## copper(II) oxide (CuO) in P4₂/mmc, Ge incorporated on the O sublattice, 25% Ge
r²SCAN results
lattice constant a: 3.220 Å
lattice constant c: 5.028 Å
mean distance from the doped site to its 4 nearest neighbours: 2.242 Å
change in volume per atom: 21.43 %

## CaY₂SnO₆ in R3, Sc incorporated on the Ca sublattice, 1 in 4
r²SCAN results
lattice constant a: 5.677 Å
lattice constant c: 14.82 Å
mean distance from the doped site to its 6 nearest neighbours: 2.177 Å
change in volume per atom: -0.696 %

## NiAu₂ in I4/mmm, (1 1 0) facet, 6.0 Å film
HSE results
remark: doubtful
density of states within about 0.2 eV of the Fermi level: 0.393 states/eV per atom

## HgI2, neutral Hg vacancy in a sheet, 24-atom cell, Hg-rich
SG4 results
remark: doubtful: it includes the strain energy of another functional's geometry
defect formation energy: 1.37 eV

## Cu3SbTe4 in Pmn21, (010) surface, 14.6 Å film
BEEF-vdW results
remark: doubtful: it includes the strain energy of another functional's geometry
surface energy: 0.24 J/m²

## B19 MoRh in Pmma, (0 0 1) facet, 9.6 Å film
optB88-vdW results
density of states within about 0.2 eV of the Fermi level: 1.057 states/eV per atom

## WTi₃O₈ in P2/m, neutral vacancy on the Ti sublattice (site 2 of 2), 24-atom cell, from the pure elements
r²SCAN results
remark: doubtful
defect formation energy: 6.46 eV

## cesium hexafluoroiodate(V) (CsIF₆) in R-3, (11-20) facet, 12.2 Å film
AM05 results
electron affinity: 3.59 eV